Calculated properties

We ran DD-RSH-CAM on Br on Se's site in Ge4Se3S [P-1] (an ordered alloy, on the 2i site with 3 Ge neighbours at a mean 2.56 Å) and found that its nearest-neighbour Br–Ge distance, charge state +1 is 2.64 angstrom, its off-centre displacement of the Br atom at charge +1 is 0.11 angstrom, its nearest-neighbour Br–Ge distance, charge state -1 is 2.63 angstrom and its off-centre displacement of the Br atom at charge -1 is 0.06 angstrom.